Simulation summary

DFT-HSE06 predicts that NaGeP (R3m) has a computed minimum direct band gap of 2.204 eV.
mBJ gives ordered Si₀.₅Sn₀.₅ (Pmma) (under 2 GPa pressure) a computed minimum direct band gap of 0.213 eV.
DFT-HSE06 gives Mg4CdZnSe6 (P2/m) a computed minimum direct band gap of 1.792 eV.
sX-LDA predicts that ordered CdPbSe₀.₅Te₁.₅ (P3m1) has a computed minimum direct band gap of 1.772 eV.
HISS gives strontium silver lead chloride (SrAg₂PbCl₆) (R3̄) (under 3 GPa pressure) a computed minimum direct band gap of 5.285 eV.
DFT-HSE06 predicts that Rb2AgAlBr6 (Fm-3m) (on the lattice of Rb2AgAlCl6) has a computed minimum direct band gap of 2.379 eV.
GW (G₀W₀@HSE06) predicts that CaIn2TiO6 (R3) has a computed minimum direct band gap of 4.803 eV.
DFT-HSE06 predicts that orthorhombic LaYO3 (Pnma) has a computed minimum direct band gap of 6.324 eV.
DFT-HSE06 predicts that barium iridium hydride (Ba₂IrH₅) (I4mm) has a computed minimum direct band gap of 0.778 eV.
DFT-HSE06 predicts that CdGaAlSeS2Te (P1) has a computed minimum direct band gap of 2.545 eV.
DFT-r2SCAN predicts that lithium hafnium tungsten oxide (Li₂HfWO₆) (R3̄) has a computed minimum direct band gap of 3.517 eV.
r2SCAN+D3(BJ) gives yttrium aluminum oxide (YAlO₃) (Pnma) (ε = +2.4% along [100], all other strain components zero) a computed minimum direct band gap of 6.275 eV.
DFT-HSE06 predicts that scandium bismuth sulfide (ScBiS₃) (R3c) has a computed minimum direct band gap of 2.481 eV.
DFT-r2SCAN gives mercury thallium lead bromide (HgTl₂PbBr₄) (C2/m) ((010) plane strained biaxially by -1.5%) a computed minimum direct band gap of 2.568 eV.
GW (G₀W₀@r2SCAN) gives ordered Ba₀.₅Ca₀.₅InAs₀.₅P₀.₅ (C2/m) a computed minimum direct band gap of 0.672 eV.
DFT-HSE06 predicts that BaMgAsBr (P4/nmm) has a computed minimum direct band gap of 2.007 eV.
DFT (LDA) predicts that KCaP (P4/nmm) has a computed minimum direct band gap of 0.653 eV.
optB88-vdW predicts that Ba2HFBr2 (P-4m2) has a computed minimum direct band gap of 4.184 eV.
DFT (LDA) predicts that MgCl2 (I-42d) has a computed minimum direct band gap of 5.094 eV. As measured, MgCl2 (R-3m) has a band gap of 9.2 eV.
HISS gives barium gallium niobium oxide (Ba₂GaNbO₆) (Fm3̄m) a computed minimum direct band gap of 5.572 eV.
DFT (LDA) gives tin lead silicide (Sn₂PbSi) (C2) (lattice fixed to that of Sn₂GeSi) (remark: doubtful: the gap is so narrow that the bands may be crossed or inverted) a computed minimum direct band gap of 0.162 eV.
PBEsol0 gives Br1 Cs2 I1 Na2 S1 (I4mm) a computed minimum direct band gap of 3.816 eV.
DFT-HSE06 gives indium aluminum phosphide (InAl₂P₃) (Imm2) a computed minimum direct band gap of 2.354 eV.
DSH gives Br1 Ca1 P1 Sr1 (R3m) a computed minimum direct band gap of 2.909 eV.
rev-vdW-DF2 predicts that ordered CaCu₂Te₁.₅Se₀.₅ (Cm) (under 6 GPa pressure) has a computed minimum direct band gap of 0.523 eV.
DFT-HSE06 gives SrCu2O2 (I41/amd) a computed minimum direct band gap of 3.188 eV. As measured, it has an optical gap of 3.3 eV (tetragonal, direct, approximate).
HISS gives Mg1 N4 Sc2 Si1 (I4̄2m) a computed minimum direct band gap of 4.711 eV.
HSE06+D3(BJ) predicts that titanium zirconium tin sulfide (TiZrSnS₆) (Cm) ((001) plane strained biaxially by +0.8%) has a computed minimum direct band gap of 1.394 eV, an E(ε) − E(0) of 0.899 meV per atom and a half-trace of the in-plane stress tensor (compression negative) of 0.846 GPa.
DFT (LDA) predicts that ordered Mg₀.₂₅Cd₀.₂₅Zn₀.₅S (Amm2) has a computed minimum direct band gap of 1.971 eV.
DFT-HSE06 gives Ga2 S1 Se1 Te2 Zn1 (P1) ((100) plane strained biaxially by -1%) a computed minimum direct band gap of 2.184 eV.
HISS+SOC predicts that SrLa2S2F4 (I4/mmm) (+1% biaxial strain in the (001) plane, other dimensions held) has a computed minimum direct band gap of 3.124 eV, an E(ε) − E(0) of 2.411 meV per atom and a half-trace of the in-plane stress tensor (compression negative) of 2.098 GPa.
HISS+SOC predicts that ordered In₀.₇₅Ga₀.₂₅As₀.₇₅Sb₀.₂₅ (Pm) has a computed minimum direct band gap of 0.225 eV.